1. rhombohedral zinc iridium fluoride (ZnIrF₆) (R3̄): DFT-PBEsol bulk modulus B 34 GPa
2. orthorhombic magnesium tin selenide (Mg₃SnSe₄) (Cmmm): DFT-r2SCAN mass per unit volume 4.703 g/cm³, mean nearest-neighbor separation 2.766 Å, length of lattice vector a 7.998 Å, b-axis length 11.26 Å, c 3.978 Å, mean Mg-site bond distance (CN = 6) 2.786 Å